| Compound | Space group | System | Theory | Remark | Result |
|---|---|---|---|---|---|
| Fe2 Nb1 Ni1 | P4/mmm | P = 2.5 GPa | PBEsol+SOC | - | DOS near E$_F$ (about ±0.2 eV) 0.761 states/eV per atom; maximum local spin moment 1.569 μ_B; max. abs. orbital moment on a single atom 0.049 μ_B |
| C1 La1 Ti1 | Pmmn | - | GGA-PBEsol | doubtful | Drude plasma energy ħω_p averaged over directions 3.120 eV |